Simulation summary

compound & space group & theory & result \\
\hline
Gd2Cu2Cd & P4/mbm & r²SCAN & density of states at the Fermi energy 0.73 per eV per atom \\
Sc4SbAs2Se & P2/m & r²SCAN & density of states at the Fermi energy 0.27 per eV per atom \\
TbTaO4 & P2/c & r²SCAN & K0 165 GPa \\
BaPt(CN)4·4H2O & C2/c & r2SCAN+rVV10 & E(VB) − E(VB−1) 1.98 eV \\
Mg14AgIn & P4/mmm & r²SCAN & R(450 nm) 89 %; R(550 nm) 90 %; R(633 nm) 90 %; R(650 nm) 90 % \\
SrNbH5 & Pnnm & r²SCAN & r2SCAN Eg w/o SOC 0.16 eV \\
CrNi2Pt & P4/mmm & r²SCAN & small-sphere absorption in water over the 400–700 nm range 9.7 μm²/μm³; small-sphere absorption in water over the 700–1350 nm range 3.9 μm²/μm³ \\
SrCo4Ga8 & I4/mmm & r²SCAN & average Bader charge of Sr 1.27 e; average Bader charge of Co -0.22 e; average Bader charge of Ga -0.05 e \\